First-principles data

Cl3GaNa (P21/m, monoclinic)
functional: r2SCAN+rVV10
heat of formation: -1.66 eV per atom

C12H11ClFeO (P21, monoclinic)
functional: r2SCAN+rVV10
calculated E_gap: 2.44 eV